Computed values

Compound  System  Functional  Remark  net spin moment, q = 0 [μB]  max. Hirshfeld spin per atom (C, q = 0) [μB]
C on Si's site with added H near the interface of SiO2 on 4H-SiC(11-20)  6.8 Å into the 4H-SiC from interface 1  HSE06  one site in one model  1  0.42